DFT results

According to HSE06@PBE, Ge2HfN4 (Pm, monoclinic) (biaxial ε∥ = +1.5%, (010) plane) has a theoretical smallest direct gap of 2.641 eV.

At the PET-OMat-S (machine-learned potential) level, Hf2Ti3B2C3 (Cm) shows a G_VRH of 123.2 GPa and a modulus of elasticity (Hill average) of 309.2 GPa.

According to PBEsol, ordered Ge0.5Si0.5O2 (P21212, orthorhombic) (remark: without LO-TO splitting) has a maximum zone-center phonon frequency (no LO-TO splitting) of 840 cm-1.

According to PBE, TiSiC2 (P3m1, trigonal) (12% unlike-species pairs, P3m1 ordering) has a volume per atom of 11.8 Å³/atom.